Simulation summary

| crystal | space group | case | method | remark | result | experiment |
|---|---|---|---|---|---|---|
| L12 FePt3 | - | - | TASK | not the ground state | magnetic moment 1.23 μB/atom | FePt3 (disordered fcc, Fm-3m): saturation moment per atom 1 μB (disordered by cold working, low temperature) |
| Hf4AlSnC2 (hafnium aluminum tin carbide) | P-6m2, #187 | - | PBEsol | - | lowest optical phonon at the zone centre (negative if imaginary) 53.47 cm⁻¹; resistivity from phonons at 300 K (in the basal plane) 13.60 μΩ cm; resistivity from phonons at 300 K (along c) 27.71 μΩ cm; electron-phonon coupling constant λ 0.246; electrons' mean free path at 300 K 11.93 nm | - |
| fcc Ir | Fm-3m, #225 | biaxially strained by +1.6% in the (111) plane, cell otherwise fixed | PET-OMAD-S (machine-learned potential) | - | energy relative to the unstrained cell 19.37 meV/atom; mean in-plane stress, positive in tension 12.48 GPa | - |
| monoclinic V6C5 | C2/m, #12 | - | PBEsol | without LO-TO splitting | highest zone-center phonon 820 cm-1 | - |
| Ag2SnGeBr6 | R3, #146 | - | PET-MAD-S 1.6+D3(BJ) (machine-learned potential) | without LO-TO splitting | highest zone-center phonon 197 cm-1 | - |
| Mn3PtAs (manganese platinum arsenide) | P-4m2, #115 | - | LDA | - | magnetic moment 0.00 μB/atom | - |
| KSnH | Ama2 | -2% biaxial strain in the (001) plane | MN15-L | - | calculated band gap 0.27 eV | - |
| WTiSi2 (tungsten titanium silicide) | Imm2, #44 | - | rMS-RPBEl | - | calculated band gap 0.00 eV | - |
| Al2Se5 (aluminum selenide) | I4/m, #87 | -0.5% (001) biaxial strain | r2SCAN | - | lowest optical phonon at the zone centre (negative if imaginary) 95.70 cm⁻¹; mean electronic relative permittivity 8.274; long-wavelength refractive index (mean over directions) 2.876; birefringence (extraordinary less ordinary index) -0.731 | - |
| Cu6Ge2S | P-62m, #189 | with the lattice vectors of Pd6Ge2S | WC | - | calculated band gap 0.00 eV | - |
| Cu-Ag-In-Sn compound CuAgIn4Sn4 | Amm2, #38 | - | PBEsol | - | formation energy 0.04 eV/atom | - |
| MnCoNiTl | F-43m | - | HSE06 | - | magnetic moment 1.54 μB/atom | - |